r2SCAN+U run on CdMoF6 (R-3) finished: computed E_gap = 1.91 eV
DFT-r2SCAN run on Ba2Sr3Al5Sn (P-6m2) finished: perceptual lightness L* = 77, a* value = 3, yellowness (b*) = -1, C* = 3
r2SCAN+rVV10 run on KMg4Bi3 (P4/mmm) finished: E_form = -0.45 eV atom⁻¹
DFT-r2SCAN run on K5ThF9 (Cmc21) finished: average Bader volume of K = 19.1 Å^3, average Bader volume of Th = 16.5 Å^3, average Bader volume of F = 16.4 Å^3